Computed values

ordered LiIn₁.₇₅Al₀.₂₅GeSb (R3m, No. 160) by r2SCAN+rVV10 => volumetric mass density 5.28 g/cm³, signed distance to the hull of all other phases (positive above) 26 meV atom⁻¹, cohesive energy Ec 3.06 eV atom⁻¹
ScAg₈As (Cmcm, No. 63) by r2SCAN meta-GGA => volumetric mass density 9.17 g/cm³, signed distance to the hull of all other phases (positive above) 80 meV atom⁻¹, cohesive energy Ec 3.22 eV atom⁻¹, electronic DOS g(EF) 0.29 per eV per atom
Ta₄CrC₄ (I4/m, No. 87) by r2SCAN meta-GGA => volumetric mass density 12.66 g/cm³, cohesive energy Ec 7.88 eV atom⁻¹, electronic DOS g(EF) 0.295 per eV per atom
W5Re3 (P-4m2) by r2SCAN meta-GGA => volumetric mass density 19.67 g/cm³, cohesive energy Ec 7.77 eV atom⁻¹, electronic DOS g(EF) 0.847 per eV per atom